Simulation summary

SevenNet-0 (machine-learned potential) run on Hf8C3N3 (space group Cm), Cm order with 50% unlike pairs finished: ΔE relative to the C2/m ordered structure (33% unlike pairs) = -8.747 meV per atom